{"compound": "amorphous InGaO_x (In/Ga = 3/1)", "system": "In atom (bonded to 6 O; 3.83 Å from the defect) at an O vacancy (charge 0; the missing O was bonded to 3 In and 1 Ga; nearest metals In at 1.8 Å, In at 2.0 Å, Ga at 2.1 Å, In at 2.7 Å and Ga at 3.7 Å)", "method": "r2SCAN", "remark": "not checked against measurements; a learned potential made the glass; it may ionize in a larger cell; with the core hole its sign may differ", "In 1s binding energy shift in the initial-state approximation, relative to the In mean in the pristine film [eV]": -0.31, "initial-state In 1s core-level binding energy shift relative to the same atom in the defect-free structure [eV]": -0.10}
{"compound": "amorphous InZnO_x (In/Zn = 1/2)", "system": "In atom (bonded to 6 O; 2.60 Å from the defect) at an O vacancy holding two H (charge +2; as one H on metal and a hydroxyl; the missing O was bonded to 2 In and 2 Zn; nearest metals In at 2.1 Å, Zn at 2.1 Å, Zn at 2.4 Å, In at 2.8 Å and Zn at 3.0 Å)", "method": "r2SCAN", "remark": "not checked against measurements; a learned potential made the glass; without the cell's charged background, about 0.2 eV higher per unit of positive charge; with the core hole its sign may differ", "In 1s binding energy shift in the initial-state approximation, relative to the In mean in the pristine film [eV]": -0.01, "initial-state In 1s core-level binding energy shift relative to the same atom in the defect-free structure [eV]": 0.05}
{"compound": "amorphous InGaO_x (In/Ga = 1/1)", "system": "In atom (bonded to 6 O; 2.29 Å from the defect) at an O vacancy holding one H (charge -1; as H on metal; the missing O was bonded to 1 In and 2 Ga; nearest metals Ga at 2.0 Å, Ga at 2.2 Å, In at 2.3 Å, In at 2.8 Å and In at 3.5 Å)", "method": "r2SCAN", "remark": "not checked against measurements; a learned potential made the glass; metals trap two of the electrons, and in HSE06 such forms are almost never as stable as charge +1; includes a lasting rearrangement of the glass; without the cell's charged background, about 0.2 eV higher per unit of positive charge; with the core hole its sign may differ", "In 1s binding energy shift in the initial-state approximation, relative to the In mean in the pristine film [eV]": 0.29, "initial-state In 1s core-level binding energy shift relative to the same atom in the defect-free structure [eV]": 0.24}
{"compound": "a-InGaZnO4 at a low density of 4.75 g/cm³", "system": "In atom (bonded to 5 O; 3.60 Å from the defect) at an O vacancy with one H 4.1 Å away (charge +1; as H on metal; the missing O was bonded to 2 Ga and 1 Zn; the metals nearest to the vacant site are Zn at 2.0 Å, Ga at 2.5 Å, Ga at 3.3 Å, In at 3.6 Å and In at 3.7 Å)", "method": "r2SCAN", "remark": "not checked against measurements; a learned potential made the glass; includes a lasting rearrangement of the glass; without the cell's charged background, about 0.2 eV higher per unit of positive charge; with the core hole its sign may differ", "In 1s binding energy shift in the initial-state approximation, relative to the In mean in the pristine film [eV]": 0.31, "initial-state In 1s core-level binding energy shift relative to the same atom in the defect-free structure [eV]": -0.21}
{"compound": "amorphous In-Ga-Zn oxide (In:Ga:Zn = 4:1:1)", "system": "In atom (with a share of the trapped electrons; neighbours O at 2.12, 2.15 and 2.21 Å; nearest metal In at 2.99 Å; 1.71 Å from the defect) at an O vacancy with one H 4.0 Å away (charge -1; as H on metal; the missing O was bonded to 4 In; the metals nearest to the vacant site are In at 1.7 Å, In at 1.9 Å, In at 2.0 Å, Zn at 3.7 Å and Ga at 3.8 Å)", "method": "r2SCAN", "remark": "not checked against measurements; a learned potential made the glass; metals trap two of the electrons, and in HSE06 such forms are almost never as stable as charge +1; without the cell's charged background, about 0.2 eV higher per unit of positive charge; with the core hole its sign may differ", "In 1s binding energy shift in the initial-state approximation, relative to the In mean in the pristine film [eV]": 0.44, "initial-state In 1s core-level binding energy shift relative to the same atom in the defect-free structure [eV]": 0.05}
{"compound": "amorphous In-Ga-Zn oxide (In:Ga:Zn = 10:1:1)", "system": "In atom (bonded to 6 O; 3.71 Å from the defect) at an O vacancy holding two H (charge 0; as two H on metals; the missing O was bonded to 2 In and 1 Ga; nearest metals In at 1.8 Å, In at 2.1 Å, Ga at 2.9 Å, In at 3.2 Å and In at 3.5 Å)", "method": "r2SCAN", "remark": "not checked against measurements; a learned potential made the glass; with the core hole its sign may differ", "In 1s binding energy shift in the initial-state approximation, relative to the In mean in the pristine film [eV]": -0.19, "initial-state In 1s core-level binding energy shift relative to the same atom in the defect-free structure [eV]": 0.27}
{"compound": "amorphous InGaO_x (In/Ga = 1/2)", "system": "In atom (bonded to 6 O; 2.64 Å from the defect) at interstitial H (charge -1; as a hydroxyl; nearest metals In at 2.5 Å, In at 2.5 Å, Ga at 2.5 Å, Ga at 2.6 Å and In at 2.6 Å)", "method": "r2SCAN", "remark": "not checked against measurements; a learned potential made the glass; metals trap two of the electrons, and in HSE06 such forms are almost never as stable as charge +1; without the cell's charged background, about 0.2 eV higher per unit of positive charge; with the core hole its sign may differ", "In 1s binding energy shift in the initial-state approximation, relative to the In mean in the pristine film [eV]": -0.51, "initial-state In 1s core-level binding energy shift relative to the same atom in the defect-free structure [eV]": 0.08}
{"compound": "a-InGaZnO (In:Ga:Zn = 1:2:1)", "system": "In atom (bonded to 5 O; to 6 O without the defect; 2.31 Å from the defect) at an O vacancy holding one H (charge +1; as H on metal; the missing O was bonded to 2 In and 1 Ga; nearest metals Ga at 1.9 Å, In at 2.3 Å, In at 2.3 Å, Zn at 3.0 Å and In at 3.7 Å)", "method": "r2SCAN", "remark": "not checked against measurements; a learned potential made the glass; without the cell's charged background, about 0.2 eV higher per unit of positive charge; with the core hole its sign may differ", "In 1s binding energy shift in the initial-state approximation, relative to the In mean in the pristine film [eV]": 0.34, "initial-state In 1s core-level binding energy shift relative to the same atom in the defect-free structure [eV]": 0.47}
{"compound": "amorphous In-Ga-Zn oxide (In:Ga:Zn = 3:1:1)", "system": "In atom (bonded to 5 O; 3.61 Å from the defect) at interstitial H (charge +1; as a hydroxyl; nearest metals Ga at 2.4 Å, Zn at 2.4 Å, Zn at 2.7 Å, In at 3.0 Å and In at 3.2 Å)", "method": "r2SCAN", "remark": "not checked against measurements; a learned potential made the glass; without the cell's charged background, about 0.2 eV higher per unit of positive charge; with the core hole its sign may differ", "In 1s binding energy shift in the initial-state approximation, relative to the In mean in the pristine film [eV]": 0.54, "initial-state In 1s core-level binding energy shift relative to the same atom in the defect-free structure [eV]": 0.07}
{"compound": "amorphous InZnO_x (In/Zn = 2/1)", "system": "In atom (bonded to 5 O; 3.77 Å from the defect) at an O vacancy (charge 0; the missing O was bonded to 3 In; nearest metals In at 1.7 Å, In at 2.1 Å, In at 3.4 Å, In at 3.6 Å and In at 3.8 Å)", "method": "r2SCAN", "remark": "not checked against measurements; a learned potential made the glass; it may ionize in a larger cell; with the core hole its sign may differ", "In 1s binding energy shift in the initial-state approximation, relative to the In mean in the pristine film [eV]": 0.09, "initial-state In 1s core-level binding energy shift relative to the same atom in the defect-free structure [eV]": -0.09}
{"compound": "amorphous In2O3", "system": "In atom (bonded to 5 O; to 6 O without the defect; 3.70 Å from the defect) at interstitial H (charge +1; as a hydroxyl; nearest metals In at 2.6 Å, In at 2.7 Å, In at 2.7 Å, In at 2.9 Å and In at 2.9 Å)", "method": "r2SCAN", "remark": "not checked against measurements; a learned potential made the glass; without the cell's charged background, about 0.2 eV higher per unit of positive charge; with the core hole its sign may differ", "In 1s binding energy shift in the initial-state approximation, relative to the In mean in the pristine film [eV]": -0.03, "initial-state In 1s core-level binding energy shift relative to the same atom in the defect-free structure [eV]": 0.21}
{"compound": "amorphous InZnO_x (In/Zn = 1/1)", "system": "In atom (bonded to 5 O and 1 H; to 6 O without the defect; 1.98 Å from the defect) at interstitial H (charge -1; as H on metal; nearest metals In at 1.9 Å, In at 2.0 Å, In at 2.6 Å, In at 3.2 Å and In at 3.5 Å)", "method": "r2SCAN", "remark": "not checked against measurements; a learned potential made the glass; usually not the lowest form at this charge; without the cell's charged background, about 0.2 eV higher per unit of positive charge; with the core hole its sign may differ", "In 1s binding energy shift in the initial-state approximation, relative to the In mean in the pristine film [eV]": -0.04, "initial-state In 1s core-level binding energy shift relative to the same atom in the defect-free structure [eV]": -0.02}
{"compound": "amorphous In-Ga-Zn oxide (In:Ga:Zn = 2:1:1)", "system": "In atom (bonded to 6 O; 3.79 Å from the defect) at an O vacancy with one H 2.6 Å away (charge -1; as H on metal; the missing O was bonded to 1 In, 1 Ga and 2 Zn; the metals nearest to the vacant site are Ga at 1.6 Å, In at 1.7 Å, Zn at 2.2 Å, Zn at 2.3 Å and Zn at 3.6 Å)", "method": "r2SCAN", "remark": "not checked against measurements; a learned potential made the glass; metals trap two of the electrons, and in HSE06 such forms are almost never as stable as charge +1; without the cell's charged background, about 0.2 eV higher per unit of positive charge; with the core hole its sign may differ", "In 1s binding energy shift in the initial-state approximation, relative to the In mean in the pristine film [eV]": -0.82, "initial-state In 1s core-level binding energy shift relative to the same atom in the defect-free structure [eV]": -0.08}
{"compound": "amorphous InZnO_x (In/Zn = 1/3)", "system": "In atom (bonded to 6 O; 2.60 Å from the defect) at interstitial H (charge +1; as a hydroxyl; nearest metals Zn at 2.4 Å, Zn at 2.4 Å, Zn at 2.6 Å, In at 2.6 Å and In at 2.9 Å)", "method": "r2SCAN", "remark": "not checked against measurements; a learned potential made the glass; without the cell's charged background, about 0.2 eV higher per unit of positive charge; with the core hole its sign may differ", "In 1s binding energy shift in the initial-state approximation, relative to the In mean in the pristine film [eV]": -0.11, "initial-state In 1s core-level binding energy shift relative to the same atom in the defect-free structure [eV]": 0.06}
{"compound": "amorphous InZnO_x (In/Zn = 1/5)", "system": "In atom (bonded to 6 O; 3.48 Å from the defect) at an O vacancy holding two H (charge 0; as two H on metals; the missing O was bonded to 4 Zn; nearest metals Zn at 1.7 Å, Zn at 2.0 Å, Zn at 2.1 Å, Zn at 2.6 Å and In at 3.1 Å)", "method": "r2SCAN", "remark": "not checked against measurements; a learned potential made the glass; with the core hole its sign may differ", "In 1s binding energy shift in the initial-state approximation, relative to the In mean in the pristine film [eV]": -0.29, "initial-state In 1s core-level binding energy shift relative to the same atom in the defect-free structure [eV]": -0.02}
{"compound": "amorphous In-Ga-Zn oxide (In:Ga:Zn = 3:2:1)", "system": "In atom (bonded to 6 O; 3.45 Å from the defect) at an O vacancy holding one H (charge -1; as H on metal; the missing O was bonded to 2 In and 2 Ga; nearest metals Ga at 1.7 Å, Ga at 1.9 Å, In at 2.9 Å, In at 3.4 Å and In at 3.4 Å)", "method": "r2SCAN", "remark": "not checked against measurements; a learned potential made the glass; it may ionize in a larger cell; metals trap two of the electrons, and in HSE06 such forms are almost never as stable as charge +1; includes a lasting rearrangement of the glass; without the cell's charged background, about 0.2 eV higher per unit of positive charge; with the core hole its sign may differ", "In 1s binding energy shift in the initial-state approximation, relative to the In mean in the pristine film [eV]": -0.28, "initial-state In 1s core-level binding energy shift relative to the same atom in the defect-free structure [eV]": 0.09}
{"compound": "amorphous InGaO_x (In/Ga = 2/1)", "system": "In atom (bonded to 6 O; 3.38 Å from the defect) (the higher in shift of 2 such) at an O vacancy (charge 0; the missing O was bonded to 2 In and 1 Ga; nearest metals In at 1.7 Å, Ga at 1.9 Å, In at 2.4 Å, In at 3.4 Å and In at 3.4 Å)", "method": "r2SCAN", "remark": "not checked against measurements; a learned potential made the glass; it may ionize in a larger cell; with the core hole its sign may differ", "In 1s binding energy shift in the initial-state approximation, relative to the In mean in the pristine film [eV]": -0.21, "initial-state In 1s core-level binding energy shift relative to the same atom in the defect-free structure [eV]": 0.07}
{"compound": "a-InGaZnO (In:Ga:Zn = 1:3:2)", "system": "In atom (with a share of the trapped electrons; neighbours O at 2.05, 2.19 and 2.27 Å; nearest metal In at 2.91 Å; 1.8 Å from the defect) at an O vacancy with one H 2.5 Å away (charge -1; as H on metal; the missing O was bonded to 2 In, 1 Ga and 1 Zn; the metals nearest to the vacant site are In at 1.8 Å, In at 1.9 Å, Ga at 2.3 Å, Zn at 2.5 Å and Zn at 3.7 Å)", "method": "r2SCAN", "remark": "not checked against measurements; a learned potential made the glass; metals trap two of the electrons, and in HSE06 such forms are almost never as stable as charge +1; without the cell's charged background, about 0.2 eV higher per unit of positive charge; with the core hole its sign may differ", "In 1s binding energy shift in the initial-state approximation, relative to the In mean in the pristine film [eV]": 0.15, "initial-state In 1s core-level binding energy shift relative to the same atom in the defect-free structure [eV]": -0.10}
{"compound": "a-InGaZnO (In:Ga:Zn = 2:3:1)", "system": "In atom (bonded to 6 O; 3.97 Å from the defect) at an O vacancy with one H 4.2 Å away (charge -1; as H on metal; the missing O was bonded to 2 In and 2 Ga; the metals nearest to the vacant site are In at 1.6 Å, Zn at 1.8 Å, Ga at 1.9 Å, Ga at 3.1 Å and Ga at 3.6 Å)", "method": "r2SCAN", "remark": "not checked against measurements; a learned potential made the glass; it may ionize in a larger cell; metals trap two of the electrons, and in HSE06 such forms are almost never as stable as charge +1; without the cell's charged background, about 0.2 eV higher per unit of positive charge; with the core hole its sign may differ", "In 1s binding energy shift in the initial-state approximation, relative to the In mean in the pristine film [eV]": -0.17, "initial-state In 1s core-level binding energy shift relative to the same atom in the defect-free structure [eV]": -0.08}
{"compound": "amorphous InGaO_x (In/Ga = 1/5)", "system": "In atom (bonded to 6 O; to 5 O without the defect; 3.28 Å from the defect) at an O vacancy holding one H (charge +1; as H on metal; the missing O was bonded to 1 In and 2 Ga; nearest metals Ga at 1.7 Å, In at 2.1 Å, Ga at 2.3 Å, Ga at 3.2 Å and Ga at 3.4 Å)", "method": "r2SCAN", "remark": "not checked against measurements; a learned potential made the glass; without the cell's charged background, about 0.2 eV higher per unit of positive charge; with the core hole its sign may differ", "In 1s binding energy shift in the initial-state approximation, relative to the In mean in the pristine film [eV]": 0.41, "initial-state In 1s core-level binding energy shift relative to the same atom in the defect-free structure [eV]": 0.00}
{"compound": "a-InGaZnO (In:Ga:Zn = 2:1:3)", "system": "In atom (bonded to 5 O; 3.11 Å from the defect) at an O vacancy (charge 0; the missing O was bonded to 2 In and 1 Zn; nearest metals In at 1.7 Å, In at 2.2 Å, Zn at 2.4 Å, In at 3.0 Å and In at 3.1 Å)", "method": "r2SCAN", "remark": "not checked against measurements; a learned potential made the glass; with the core hole its sign may differ", "In 1s binding energy shift in the initial-state approximation, relative to the In mean in the pristine film [eV]": 0.31, "initial-state In 1s core-level binding energy shift relative to the same atom in the defect-free structure [eV]": 0.01}
{"compound": "amorphous In-Zn oxide (In:Zn = 5:1)", "system": "In atom (bonded to 5 O; to 6 O without the defect; 3.43 Å from the defect) at an O vacancy (charge +2; the missing O was bonded to 4 In; nearest metals In at 2.3 Å, In at 2.7 Å, In at 2.7 Å, In at 2.8 Å and In at 3.4 Å)", "method": "r2SCAN", "remark": "not checked against measurements; a learned potential made the glass; without the cell's charged background, about 0.2 eV higher per unit of positive charge; with the core hole its sign may differ", "In 1s binding energy shift in the initial-state approximation, relative to the In mean in the pristine film [eV]": 0.28, "initial-state In 1s core-level binding energy shift relative to the same atom in the defect-free structure [eV]": 0.12}
{"compound": "a-InGaZnO (In:Ga:Zn = 3:1:2)", "system": "In atom (bonded to 6 O; 2.73 Å from the defect) at interstitial H (charge +1; as a hydroxyl; nearest metals In at 2.5 Å, Ga at 2.5 Å, In at 2.6 Å, In at 2.7 Å and Zn at 2.8 Å)", "method": "r2SCAN", "remark": "not checked against measurements; a learned potential made the glass; without the cell's charged background, about 0.2 eV higher per unit of positive charge; with the core hole its sign may differ", "In 1s binding energy shift in the initial-state approximation, relative to the In mean in the pristine film [eV]": -0.30, "initial-state In 1s core-level binding energy shift relative to the same atom in the defect-free structure [eV]": -0.08}
{"compound": "a-InGaZnO (In:Ga:Zn = 1:4:1)", "system": "In atom (bonded to 6 O; to 5 O without the defect; 2.82 Å from the defect) at interstitial H (charge -1; as a hydroxyl; nearest metals Ga at 2.4 Å, Zn at 2.4 Å, Ga at 2.5 Å, Ga at 2.5 Å and In at 2.8 Å)", "method": "r2SCAN", "remark": "not checked against measurements; a learned potential made the glass; metals trap two of the electrons, and in HSE06 such forms are almost never as stable as charge +1; without the cell's charged background, about 0.2 eV higher per unit of positive charge; with the core hole its sign may differ", "In 1s binding energy shift in the initial-state approximation, relative to the In mean in the pristine film [eV]": -0.59, "initial-state In 1s core-level binding energy shift relative to the same atom in the defect-free structure [eV]": -0.15}